| Compound | Symmetry | Case | Functional | Result |
|---|---|---|---|---|
| TaMo3As4 | Pmm2 | - | PBE | lattice constant a 3.365 Å; lattice constant b 6.776 Å; lattice constant c 5.852 Å; density 9.562 g/cm³; mean distance to the nearest neighbour 2.569 Å |
| NaBiZr2O6 | R3 | - | r2SCAN | lattice constant a 5.731 Å; lattice constant c 14.41 Å; density 6.205 g/cm³; mean distance to the nearest neighbour 2.116 Å; shortest distance from Zr to its first shell of neighbours 2.026 Å; longest distance from Zr to its first shell of neighbours 2.210 Å |
| GeSn2N4 | P21/m | +2% biaxial strain in the (001) plane | PBE | lattice constant a 8.799 Å; lattice constant b 3.411 Å; lattice constant c 8.608 Å; density 5.450 g/cm³; mean distance to the nearest neighbour 1.951 Å; shortest distance from N to its first shell of neighbours 1.851 Å |
| ZrTi3Si3Ge | Pm | - | PBE | lattice constant a 5.129 Å; lattice constant b 3.716 Å; lattice constant c 6.717 Å; density 5.081 g/cm³; mean distance to the nearest neighbour 2.544 Å; β of the conventional cell 90.63 ° |